DFT results

Ag<sub>2</sub>CdS<sub>3</sub>SeSi (Cm), neutral V<sub>Cd</sub> defect, Cd-rich limit by r²SCAN -> unrelaxed defect formation energy 3.19 eV
delafossite AgInO2 (R-3m), neutral In vacancy, In-rich by r²SCAN -> unrelaxed defect formation energy 9.35 eV
FeLaSi<sub>2</sub> (Cmcm), neutral V<sub>La</sub> defect, La-rich limit by r²SCAN -> unrelaxed defect formation energy 4.64 eV
C15b Cu<sub>4</sub>MgSn, neutral V<sub>Sn</sub> defect, Sn-rich limit by r²SCAN -> unrelaxed defect formation energy 2.60 eV
GeSiS4 (I-4), neutral Ge vacancy, Ge-rich by r²SCAN -> unrelaxed defect formation energy 6.25 eV
19H-silicon carbide, neutral V<sub>C</sub> defect, lattice site 1a (0 0 0.93), μ_C at the C-rich limit by r²SCAN -> unrelaxed defect formation energy 5.19 eV, variation of the total magnetic moment 0.0 μB
CrNb3S6 (P6322), neutral Nb vacancy, site 4f at 1/3 2/3 0.5, Nb-rich by r²SCAN -> unrelaxed defect formation energy 5.30 eV
BiLaO<sub>4</sub> (C2/c), neutral V<sub>La</sub> defect, La-rich limit by r²SCAN -> unrelaxed defect formation energy 16.40 eV
D019 GaMn<sub>3</sub> (P6<sub>3</sub>/mmc), neutral V<sub>Ga</sub> defect, Ga-rich limit by r²SCAN -> unrelaxed defect formation energy 2.54 eV
CdCu<sub>2</sub>GeS<sub>3</sub>Se (Cm), neutral V<sub>Ge</sub> defect, Ge-rich limit by r²SCAN -> unrelaxed defect formation energy 3.82 eV
MoNTa (P4/nmm), neutral V<sub>Mo</sub> defect, Mo-rich limit by r²SCAN -> unrelaxed defect formation energy 3.44 eV
chalcopyrite ZnSnN2 (I-42d), neutral Sn vacancy, Sn-rich by r²SCAN -> unrelaxed defect formation energy 7.80 eV
C15 Mo<sub>2</sub>Zr, neutral V<sub>Zr</sub> defect, Zr-rich limit by r²SCAN -> unrelaxed defect formation energy 5.77 eV
GaO<sub>4</sub>Ru (P2<sub>1</sub>/c), neutral V<sub>Ru</sub> defect, Ru-rich limit by r²SCAN -> unrelaxed defect formation energy 10.57 eV
pyrochlore Sc2Si2O7 (Fd-3m), neutral Si vacancy, Si-rich by r²SCAN -> unrelaxed defect formation energy 16.82 eV
BaHfO<sub>9</sub>Si<sub>3</sub> (P-6c2), neutral V<sub>Si</sub> defect, Si-rich limit by r²SCAN -> unrelaxed defect formation energy 16.46 eV, variation of the total magnetic moment 2 μB
enstatite (magnesium metasilicate), neutral V<sub>Si</sub> defect, Si-rich chemical potential, lattice site 8c, frac. coords. [0.2, 0.03, 0.84] by r²SCAN -> unrelaxed defect formation energy 15.87 eV, variation of the total magnetic moment 2 μB
Ti3Sn2O10 (Cmm2), neutral Ti vacancy, site 2b at 0 0.5 0.09, Ti-rich by r²SCAN -> unrelaxed defect formation energy 17.09 eV, variation of the total magnetic moment 2 μB
CrS<sub>4</sub>V<sub>2</sub> (C2/m), neutral Vac<sub>V</sub> defect, V-rich limit by r²SCAN -> unrelaxed defect formation energy 3.45 eV
pyrochlore bismuth iridate, neutral V<sub>Ir</sub> defect, Ir-rich limit by r²SCAN -> unrelaxed defect formation energy 5.96 eV
AlIn<sub>2</sub>N<sub>3</sub> (Cmc2<sub>1</sub>), neutral V<sub>Al</sub> defect, Al-rich limit by r²SCAN -> unrelaxed defect formation energy 10.48 eV
weberite-type Ag<sub>2</sub>F<sub>7</sub>GaMg, neutral V<sub>Mg</sub> defect, Mg-rich limit by r²SCAN -> unrelaxed defect formation energy 12.35 eV
famatinite (Cu<sub>3</sub>S<sub>4</sub>Sb), neutral V<sub>Sb</sub> defect, Sb-rich limit by r²SCAN -> unrelaxed defect formation energy 3.12 eV
CoPt<sub>5</sub> (Cmmm), neutral V<sub>Pt</sub> defect, Pt-rich chemical potential, lattice site 2c, frac. coords. [0.5, 0, 0.5] by r²SCAN -> unrelaxed defect formation energy 1.54 eV
AgCr<sub>2</sub>Te<sub>4</sub> (Fd-3m), neutral V<sub>Cr</sub> defect, Cr-rich limit by r2SCAN+rVV10 -> unrelaxed defect formation energy 3.00 eV
CuPt<sub>3</sub>Sc<sub>4</sub> (R-3m), neutral V<sub>Sc</sub> defect, Sc-rich chemical potential, lattice site 6c, frac. coords. [0, 0, 0.13] by r²SCAN -> unrelaxed defect formation energy 3.04 eV
LaScSi (I4/mmm), neutral La vacancy, La-rich by r²SCAN -> unrelaxed defect formation energy 3.38 eV
Fe<sub>2</sub>NNb<sub>4</sub> (Fd-3m), neutral V<sub>Nb</sub> defect, Nb-rich chemical potential, lattice site 16c, frac. coords. [0, 0, 0] by r²SCAN -> unrelaxed defect formation energy 3.26 eV
Ti3AlC2 (P63/mmc), neutral Ti vacancy, site 4f at 1/3 2/3 0.13, Ti-rich by r²SCAN -> unrelaxed defect formation energy 6.00 eV
Li2RhF6 (P42/mnm), neutral Rh vacancy, Rh-rich by r²SCAN -> unrelaxed defect formation energy 12.57 eV
Mg<sub>12</sub>Sr<sub>2</sub>Zn<sub>7</sub> (P-6), neutral V<sub>Sr</sub> defect, lattice site 1a (0 0 0), μ_Sr at the Sr-rich limit by r²SCAN -> unrelaxed defect formation energy 2.97 eV
Ni<sub>3</sub>PdSi<sub>4</sub> (P2<sub>1</sub>/m), neutral V<sub>Pd</sub> defect, Pd-rich limit by r²SCAN -> unrelaxed defect formation energy 2.69 eV